Calculated properties

r2SCAN run on B6N5As (space group Pmm2) finished: calculated band gap = 0.0 eV
HISS run on TlHfS2Cl (space group P21/m), -1.5% uniaxial strain along [010] finished: calculated band gap = 2.5 eV
DD-RSH-CAM run on TeAsCl (space group P63mc), under uniaxial strain of +2.4% in the [1-100] direction, other dimensions fixed finished: calculated band gap = 1.7 eV
AM05 run on Ag2O3 (silver(III) oxide) (space group Fdd2), under uniaxial strain of +3% in the [001] direction, other dimensions fixed finished: calculated band gap = 0.4 eV